{"formula": "Ir(Me-amd)(CO)2* → Ir(CH3NC(CH3)NCH2)(CO)2* + H* on Ir(111) with 11.2 Al nm⁻² preadsorbed", "case": "1.61 nm² cell, Me-amd: N,N'-dimethylacetamidinate", "xc": "harmonic transition-state theory on optB88-vdW//rev-vdW-DF2", "remark": "the same calculation in rev-vdW-DF2 missed its lab check on clean surfaces' barriers; the barrier may be far too high, as the path may not begin at the reactant's lowest pose; the search may have missed a lower arrangement of the layer; only an estimate, as no saddle converged; may be too fast, as any rise to the separated fragments isn't counted", "log10 of the reactive sticking probability at 300 °C": 0.0}
{"formula": "Si dangling bond back-bonded to two Si atoms and one O atom near the interface of a Si(001)/SiO2/La-doped HfO2 stack", "case": "0.4 Å into the Si from interface 4, the lower (001) face of Si against SiO2, total charge 0, reaction: Si• + H2 → Si-H + H", "xc": "HSE06", "remark": "one path at one site in one model; this method missed its lab check", "reaction energy for infinitely separated reactants and products [eV]": 0.88}
{"formula": "initially bare Si(111), with adatoms and rest atoms (2×2), after adsorbing 10.4 Br per nm²", "case": "1.53 nm² cell", "xc": "r2SCAN+rVV10", "remark": "a rebuilt layer, which a real surface needn't reach; from a provisional projection", "pre-modification mean ICOHP of the Si-Si back bonds that survive, at surface Si that becomes bonded to 1 added Br [eV]": -5.17, "ICOHP_avg,after of retained Si–Si back bonds for surface Si coordinated by 1 added Br [eV]": -5.53}
{"formula": "In2O3 in the amorphous phase", "case": "In atom (bonded to 6 O at 2.06 to 2.28 Å), pristine, quenched model 7", "xc": "HSE06 on r2SCAN geometries", "remark": "such values missed their lab check, which had only other elements; a learned potential made the glass", "¹¹⁵In C_Q [MHz]": -183}
{"formula": "monoclinic Hf0.5Zr0.5O2 of space group P21/c doped with Gd at a 12.5% cation-site fraction and F at a 6.25% anion-site fraction", "case": "fully relaxed, single Hf14Zr14Gd4O60F4 SQS", "xc": "r2SCAN", "one third of the trace of the static dielectric tensor at fixed strain": 18.3, "smallest principal value of εr^S (static)": 15.5, "intermediate principal static κ at fixed strain": 19.2, "largest principal static relative permittivity ε^S": 20.2}
{"formula": "a-InGaZnO (In:Ga:Zn = 1:1:4)", "case": "Zn atom (neighbours O at 1.94, 1.95 and 2.04 Å; H at 1.71 Å; nearest metal Ga at 2.76 Å; 1.71 Å from the defect) at an O vacancy holding one H (charge 0; as H on metal; the missing O was bonded to 1 In and 2 Zn; nearest metals Zn at 1.8 Å, Zn at 1.9 Å, In at 2.5 Å, Zn at 2.8 Å and In at 3.0 Å)", "xc": "r2SCAN", "remark": "a learned potential made the glass; this form is never the stable one in HSE06", "s contribution to the local spin moment in the PAW sphere [electrons]": 0.003, "on-site p spin magnetisation within the PAW radius [electrons]": 0.005, "atomic d spin population ρd within the PAW radius [electrons]": 0.007}
{"formula": "reaction 7/3 Al(C2H5)3(g) + RuCl4(g) → RuAl(s) + 4/3 AlCl3(g) + 7 C2H4(g) + 7/2 H2(g)", "xc": "optB88-vdW//rev-vdW-DF2", "remark": "this method missed its lab check, putting depositions too far uphill", "ΔE_rxn (electronic) [eV]": -0.90, "reaction Gibbs energy at 200 °C with all gaseous species at partial pressures of 1 bar [eV]": -6.99, "reaction Gibbs energy at 300 °C with all gaseous species at partial pressures of 1 bar [eV]": -8.06, "reaction Gibbs energy at 400 °C with all gaseous species at partial pressures of 1 bar [eV]": -9.11}
{"formula": "V2N", "sg": "P-31m", "case": "diffusion of interstitial fluorine, in the (001) plane, along the fastest direction, HF and H2 at 1 bar each, hypothetical dilute solid solution with no compound phases", "xc": "RPBE + harmonic transition-state theory on rescaled r2SCAN geometries and vibrations", "remark": "not checked against measurements; reaching this path from the most stable site may cost more", "common logarithm of the permeability coefficient in atoms per metre per second at 100 °C": -27.2, "common logarithm of the permeability coefficient in atoms per metre per second at 400 °C": -7.5, "common logarithm of the permeability coefficient in atoms per metre per second at 800 °C": 1.7}
{"formula": "zincblende GaSb", "case": "potassium substitutional on gallium", "xc": "G₀W₀@r2SCAN + r2SCAN+rVV10 relaxation energies", "remark": "an unsure finite-size correction; spin-orbit coupling matters here, and is left out; a charge may not be stable; not converged with the cell's size; not checked against measurements", "(0/-1) CTL above the VBM [eV]": 0.48, "(-1/-2) CTL above the VBM [eV]": 0.41}
{"formula": "amorphous Al2O3 on an amorphous SiO2 substrate", "case": "Al atom (bonded to 1 H at 1.56 Å and 3 O at 1.72 to 1.83 Å; bonded to the added H; 0.5 Å into the amorphous SiO2 from the interface) at interstitial H (charge -1; 1.4 Å into the amorphous SiO2 from the interface) in a stack", "xc": "HSE06", "remark": "one small model of the interface", "ground-state intrinsic atomic orbital charge q_IAO of Al [e]": 1.14}
{"formula": "(0001)-oriented α-Al2O3 with a hydroxylated surface (15.3 bridging OH sites/nm²)", "case": "band of the O-H stretch of hydrogen-bonded OH bonded to two Al (the lower in wavenumber of 2 such; one mode per cell) at the reacting site after the step O-SiMe3* + AlMe3 → O-AlMe2* + SiMe4 (earlier: SiMe3(NMe2) binds at O-H and loses NMe2 as HNMe2), slab model with a cell area of 1.4 nm²", "xc": "r2SCAN+rVV10", "remark": "the product may have lower forms", "d_avg of the bonds involved in the stretching mode [Å]": 0.968, "Cartesian interatomic force constant along the bond [eV/Å²]": 44.5, "hydrogen-bonded H···C separation [Å]": 1.91}
{"formula": "Sn-alloyed SrZrO3 perovskite with 4 Sn on the Zr sublattice per 8 formula units", "case": "1 SQS cell, unstressed, sp. gr. P-1, apc ≤ bpc ≤ cpc", "xc": "PBEsol on r2SCAN+rVV10 geometries", "remark": "not checked against measurements", "mean Born effective charge Z*aa of Sr [e]": 2.48, "mean strontium dynamical effective charge along the b axis [e]": 2.53, "mean Sr Born charge Z* parallel to the c axis [e]": 2.54, "mean Born effective charge Z*aa of Zr [e]": 5.73, "mean zirconium dynamical effective charge along the b axis [e]": 5.73, "mean Zr Born charge Z* parallel to the c axis [e]": 5.72}